Computed values

Compound & Space group & Method & Result \\
\hline
Ca$_2$PtTe$_2$Cl$_4$ & No. 164 & DFT-r2SCAN & electron DOS mass 4.67 mₑ; lightest principal electron mass 0.38 mₑ; splitting between the lowest and next conduction bands at the conduction band minimum 1.11 eV; r2SCAN DOS effective mass of holes 3.60 mₑ; hole effective mass in the lightest direction 0.81 mₑ; VB1–VB2 splitting at the VBM 0.00 eV \\
TlInBr$_2$ & No. 59 & DFT-r2SCAN & electron DOS mass 0.45 mₑ; lightest principal electron mass 0.21 mₑ; electron effective mass in the heaviest direction 0.36 mₑ; splitting between the lowest and next conduction bands at the conduction band minimum 0.91 eV; m*$_{DOS}$,h 0.79 mₑ; hole effective mass in the lightest direction 0.36 mₑ \\
Li2MnN2 & P-3m1 & DFT-r2SCAN & electron DOS mass 3.90 mₑ; lightest principal electron mass 0.83 mₑ; electron effective mass in the heaviest direction 12.63 mₑ; splitting between the lowest and next conduction bands at the conduction band minimum 1.17 eV; m*$_{DOS}$,h 9.82 mₑ; hole effective mass in the lightest direction 3.08 mₑ \\
Rb$_4$BaAs$_2$Se & No. 140 & r2SCAN+rVV10 & electron DOS mass 0.71 mₑ; lightest principal electron mass 0.30 mₑ; electron effective mass in the heaviest direction 1.29 mₑ; splitting between the lowest and next conduction bands at the conduction band minimum 1.00 eV; m*$_{DOS}$,h 2.39 mₑ; hole effective mass in the lightest direction 0.38 mₑ \\
TlGe$_2$IBr$_4$ & No. 140 & r2SCAN+rVV10 & electron DOS mass 0.69 mₑ; lightest principal electron mass 0.16 mₑ; electron effective mass in the heaviest direction 36.05 mₑ; splitting between the lowest and next conduction bands at the conduction band minimum 0.96 eV; m*$_{DOS}$,h 3.34 mₑ; hole effective mass in the lightest direction 1.10 mₑ \\
CsInSe$_2$ & No. 122 & r2SCAN+rVV10 & electron DOS mass 0.33 mₑ; lightest principal electron mass 0.33 mₑ; electron effective mass in the heaviest direction 0.40 mₑ; splitting between the lowest and next conduction bands at the conduction band minimum 1.68 eV; m*$_{DOS}$,h 0.92 mₑ; hole effective mass in the lightest direction 0.55 mₑ \\
Sr$_3$Zn$_2$In$_4$P$_6$ & No. 166 & DFT-r2SCAN & electron DOS mass 0.34 mₑ; lightest principal electron mass 0.153 mₑ; electron effective mass in the heaviest direction 5.203 mₑ; splitting between the lowest and next conduction bands at the conduction band minimum 0.41 eV; m*$_{DOS}$,h 0.357 mₑ; hole effective mass in the lightest direction 0.113 mₑ \\
SiPCl & No. 31 & r2SCAN+rVV10 & electron DOS mass 1.03 mₑ; lightest principal electron mass 0.13 mₑ; electron effective mass in the heaviest direction 9.31 mₑ; splitting between the lowest and next conduction bands at the conduction band minimum 1.58 eV; m*$_{DOS}$,h 4.84 mₑ; hole effective mass in the lightest direction 1.09 mₑ \\